Computed values

Calculations on the reaction SiI* + H* → HI* + Si* on Si-terminated TiSi(210) (axes b < c < a) with r2SCAN+rVV10//rev-vdW-DF2 (remark: not checked against measurements) yield a ΔE of reaction with adsorbates at infinite separation of 0.92 eV.

With r2SCAN+rVV10//rev-vdW-DF2, we obtain for the reaction Ir(acac)3* → Ir(CH3C(O)CC(CH3)O)(acac)2* + H* on Ir(111) precovered with 15.5 Si per nm² (1.61 nm² cell, acac: acetylacetonate) (remark: this method puts whole depositions too far uphill; an adsorbed state may be short-lived) a ΔE of reaction with adsorbates at infinite separation of -3.04 eV.

Calculations on the reaction Mo((CH3)3CN)2(HN(CH3)2)(N(CH3)2)(NH)* → Mo((CH3)3CN)2(N(CH3)2)(NH)* + HN(CH3)2* on Mo/N-terminated β-Mo2N(001) with rev-vdW-DF2 (remark: this method puts whole depositions too far uphill; the program warned about an electronic state) yield a ΔE of reaction with adsorbates at infinite separation of -1.72 eV.

With optB88-vdW//rev-vdW-DF2, we obtain for the reaction SiBr* + H* → HBr* + Si* on Si-terminated C54-TiSi2(111) (remark: not checked against measurements; the surface itself rearranges) a ΔE of reaction with adsorbates at infinite separation of 1.06 eV.